Compound  Symmetry  Case  Theory  Remark  Activation energy for net-transport (not tracer) diffusion of Ni along the b axis at 300 °C [eV]  log10 of the mass-transport (non-tracer) diffusion coefficient of Ni along the b axis in cm²/s at 100 °C  log10 of the mass-transport (non-tracer) diffusion coefficient of Ni along the b axis in cm²/s at 300 °C  log10 of the mass-transport (non-tracer) diffusion coefficient of Ni along the b axis in cm²/s at 400 °C
Al<sub>3</sub>Ni  Pnma  0.2 at.% Al-rich  RPBE + transition-state theory with r2SCAN vibrations  the same calculation in r2SCAN missed its lab check on diffusion in compounds; leaves out a mechanism that could be faster; a lower path may exist  2.06  -30.3  -20.6  -17.9